Simulation summary

Calculations on Mg₃Sc₂O₆ (#12) with HSE yield a computed band gap of 5.97 eV.

With GGA-PBEsol, we obtain for CsSc₂OTe₂ (#123) a formation energy from the elements of -1.88 eV/atom.

With HSE, we obtain for yttrium oxyborate (Y₃BO₆) (#62) an atomic volume of 13.0 A^3/atom.

With HSE, we obtain for Y₃CuSiSe₇ (#173) a computed minimum direct energy gap of 2.67 eV.

Calculations on Ho₂MgGeO₆ (#29) with HSE yield an electronic part of the relative permittivity (ε_el) of 3.49, a lowest zone-center optical phonon frequency of 77 cm⁻¹ and a maximum phonon frequency ω_max at Γ (with NAC) of 759 cm⁻¹.

Calculations on YMg₂TaO₆ (#7) with r²SCAN yield a formation energy from the elements of -3.27 eV/atom.

With r²SCAN+rVV10, we obtain for KPb₄(AsO₄)₃ (#173) an atomic volume of 16.1 A^3/atom.

With r²SCAN, we obtain for Zr2GeSiSe2 (P-4m2) an atomic volume of 18.9 A^3/atom.

With HSE, we obtain for TlAg15Mg8Ge8Se32 (P-4) an atomic volume of 26.5 A^3/atom.

With r²SCAN, we obtain for Pb₂TiGeO₆ (#225) a G of 107 GPa and a Young's modulus of 273 GPa.

Calculations on Ba3O2(O2) (P4/nmm) with DD-r²SCANH with spin-orbit coupling yield a difference between the lowest direct and fundamental band gaps (E_dir − E_g) in DD-r2SCANH of 0.30 eV.

Calculations on Y7Cu16TiO32 (P1) with r²SCAN+U yield a G of 72 GPa and a Young's modulus of 190 GPa.

Calculations on Na2S·5H2O (Cmcm) with derived from HSE06, and from the study of self-trapping (r²SCAN+rVV10, with the carrier's self-interaction removed) yield a computed band gap minus the self-trapped hole level depth of 3.05 eV.

Calculations on the (001) surface of GdIn7TeSe19 (P21) with r²SCAN+rVV10 (remark: perhaps lowered by a distortion) yield a surface energy σ of 0.23 J m⁻².

Calculations on Fe₃Rh (#129) with r²SCAN yield a formation energy from the elements of -0.06 eV/atom.

Calculations on the (011̄6) surface of Ac₃O₄ (#164) with GGA-PBEsol yield a workfunction of 2.36 eV.